DFT results

- BaSn$_2$AsN (space group #33): r²SCAN mean atomic volume 28 Å³/atom